DFT results

Formula & Symmetry & Functional & Remark & Result \\
\hline
monoclinic Li$_3$Fe$_4$MoO$_8$ & C2/m, no. 12 & r2SCAN+U & the magnetic order is undecided & net spin moment 0.1 μB/atom \\
tetragonal CsCr$_2$OS$_2$ & P4/mmm, no. 123 & PBE & - & computed energy gap 0.0 eV \\